rhombohedral Cr1 Dy3 O6 (R-3)
functional: r2SCAN
formation energy: -3.5 eV per atom

orthorhombic B3 La1 Ni1 O7 (Cmme)
functional: r2SCAN+U
mean atomic volume: 9 Å^3/atom

corundum-type indium oxide, (10-14)-oriented surface
functional: r2SCAN
γ_surf: 1.5 J/m²

hexagonal La2 Ni1 P2 (P63/mmc), (10-12)-oriented surface, no spin
functional: PBEsol
γ_surf: 1.1 J/m²

tetragonal Al1 Hf2 Tc1 (P4/mmm)
functional: anisotropic Eliashberg theory in r2SCAN
superconducting transition temperature from anisotropic Eliashberg theory with the r2SCAN functional: 0.0 K

spinel CdSc2S4
functional: HSE06
mean atomic volume: 22 Å^3/atom

tetragonal cadmium diarsenide (I4122)
functional: r2SCAN
r2SCAN electron-phonon coupling constant λ at a doping of 0.05 holes per atom: 0.287
logarithmic average frequency of the Eliashberg function α²F(ω) from r2SCAN with 0.05 doped holes per atom: 10.3 meV
T_c (anisotropic, r2SCAN, 0.05 holes/atom): 0.0 K
r2SCAN superconducting transition temperature at a doping of 0.05 holes per atom: 0.0 K

rhombohedral Hf1 Mg1 N2 (R-3m)
functional: r2SCAN
density: 8.57 g cm⁻³
energy relative to the most stable decomposition products: 14 meV atom⁻¹
cohesive energy: 6.11 eV per atom

cubic spinel cadmium indate, temperature: 300, mass of: In, mass: 178.0
functional: Boltzmann equation in the hybrid HSE06, with In's mass set to 178
coherence fraction κ_C/κ_L at 300 K (HSE06 phonon BTE, one element's mass changed): 2.49 %
proportion of heat-carrying phonon scattering due to 4-phonon interactions at 300 K (Peierls-Boltzmann equation, HSE06 hybrid functional, one element assigned a different mass): 4.7 %
phonon mean free path at 50% cumulative lattice thermal conductivity at 300 K (BTE, HSE06, one element's mass changed): 164.3 nm
a-axis phonon thermal conductivity κ_ph at T = 300 K from HSE06 Boltzmann transport with one element's mass artificially changed: 16.66 W/mK
κ_L along b at 300 K (BTE, HSE06, one element's mass modified): 16.66 W/mK
c-axis lattice thermal conductivity κ_l at T = 300 K from Boltzmann transport with the HSE06 hybrid functional and a modified mass for one element: 16.66 W/mK

Mg2HgCdSe4 (I-42m), gap: HSE06, wavelength: 589, thickness: 500
functional: HSE06 (with r2SCAN's spin-orbit coupling added)
theoretical electronic band gap E_g with SOC included: 1.88 eV
theoretical band gap indirectness with SOC (E_dir − E_g): 0.00 eV

orthorhombic Ge1 Ti1 (Pnma)
functional: r2SCAN
transport spin polarization (negative if minority spins dominate): 0.00 %
min. plasma freq. over all directions: 1.98 eV
ω_p (maximum over directions): 2.06 eV
ρλ: 44.8 10⁻¹⁶ Ω m²
product of bulk resistivity and mean free path along the most favourable axis: 43.7 10⁻¹⁶ Ω m²
ρ × λ (worst-case axis): 45.8 10⁻¹⁶ Ω m²

tetragonal Al5 Mn2 Sc1 (I4/mmm)
functional: r2SCAN
net magnetization: 0.0 μB per atom

tetragonal Rh1 Si3 Th1 (I4mm)
functional: r2SCAN
mean atomic volume: 18 Å^3/atom

Zr6MnBi2 (P-62m)
functional: r2SCAN, from the optical spectrum
plasma frequency ω_p of the free electrons: 1.98 eV

hexagonal Sc6 Te2 Zn1 (P-62m)
functional: Meep, on r2SCAN
extinction ratio of the wire grid at 365 nm: 19.5 dB
optical transmission through the wire-grid polarizer (WGP) at 365 nm: 65 %

cubic boron arsenide (F-43m)
functional: Boltzmann equation in r2SCAN
fraction of the phonon thermal conductivity carried by interband tunneling at 300 K (r2SCAN BTE): 0.04 %
κ_L anisotropy (max/min) at 300 K from the r²SCAN phonon BTE: 1.00
minimum over directions of the lattice thermal conductivity κ_l at 300 K from r2SCAN Boltzmann transport: 1408.43 W/mK
average phonon broadening relative to mode frequency at 300 K from the BTE with the r2SCAN functional: 0.03 %
average lattice thermal conductivity at 300 K (r2SCAN): 1408.4 W/mK
experimental value: thermal conductivity 1300 W/(m K) (cubic)

tetragonal O2 Sc2 Sr1 (I4/mmm)
functional: r2SCAN+rVV10, from the optical spectrum
plasma frequency ω_p of the free electrons: 2.78 eV

double perovskite lanthanum zinc titanate
functional: r2SCAN
density: 6.54 g cm⁻³
energy relative to the most stable decomposition products: -2 meV atom⁻¹
cohesive energy: 6.38 eV per atom

Ta6Fe7 mu phase
functional: r2SCAN+rVV10
average interband ε_2 from 800 to 2500 nm: 52.6
average 700–1350 nm optical absorption per particle volume for a small spherical nanoparticle in water: 3.5 μm² per μm³
average 400–700 nm optical absorption per particle volume for a small spherical nanoparticle in water: 11.2 μm² per μm³

RaAs8 (P-1)
functional: r2SCAN
density: 5.49 g cm⁻³
energy relative to the most stable decomposition products: 1 meV atom⁻¹
cohesive energy: 3.05 eV per atom

orthorhombic scandium(III) sulfide (Fddd)
functional: r2SCAN+rVV10
formation energy: -2.2 eV per atom
experimental value: formation enthalpy -1171.5 kJ/mol (298 K)

triclinic Hf3 O8 Sn1 (P-1), temperature: 300
functional: r2SCAN
r2SCAN-BTE phonon thermal conductivity at 300 K, maximised over all directions: 6.68 W/mK
isotopically pure average lattice thermal conductivity at 300 K (r2SCAN, BTE): 6.15 W/mK
Γ_4ph/Γ_total of heat-carrying phonons at 300 K (r2SCAN, BTE): 7.0 %
phonon MFP at 50% of cumulative κ_L at 300 K from the Boltzmann transport equation with r2SCAN: 35.1 nm
BTE-calculated LTC along the a axis at 300 K using r2SCAN: 5.71 W/mK
lattice thermal cond. κ_latt ∥ b (T = 300 K, r2SCAN, Boltzmann eq.): 5.64 W/mK

tetragonal B1 Ba1 Cu1 La1 O5 (P4bm), gap: HSE06, wavelength: 274, period: 76, width: 23, height: 113
functional: r2SCAN with the gap of HSE06, with independent particles
index of refraction of the film at 274 nm: 1.62
k_film(274 nm): 0.44

LuInO3 (Ibca)
functional: HSE06
theoretical VBM–CBM gap: 3.6 eV